Formula	Symmetry	Method	Lowest zone-center optical phonon frequency (negative if imaginary) [cm⁻¹]
Ni2CoFe2	I4mm, #107	MACE-MPA-0 (machine-learned potential)	111.2